DFT results

1. Ba4Se3Te (#139): HSE06 formation energy -2.22 eV per atom
2. ZrAu (#123): rSCAN (remark: doubtful: it includes the strain energy of another functional's geometry) formation energy -0.52 eV per atom
3. Ti2Zn5Si (Pbam): HSE06 (remark: doubtful: it includes the strain energy of another functional's geometry) formation energy -0.30 eV per atom
4. Sr2Sb2Te (I4/mmm): SevenNet-l3i5 (machine-learned potential) formation energy -1.04 eV per atom
5. Cu2GeSeS2 (#9): LDA (remark: doubtful: it includes the strain energy of another functional's geometry) formation energy -0.35 eV per atom
6. PtAg8 (#139): r²SCAN formation energy -0.02 eV per atom
7. FrGaS2 (#15): HSE06 formation energy -1.14 eV per atom
8. CaMgV4O10 (#38): r²SCAN formation energy -2.78 eV per atom
9. ZrSnGeSiO8 (#1): GGA-PBEsol formation energy -2.28 eV per atom
10. BaAl2Si2 (#139): SOGGA formation energy -0.34 eV per atom
11. Pt2AgCu4 (R3m): BEEF-vdW (remark: doubtful: it includes the strain energy of another functional's geometry) formation energy -0.02 eV per atom
12. manganese tetraboride (MnB4) (#58): r²SCAN formation energy -0.24 eV per atom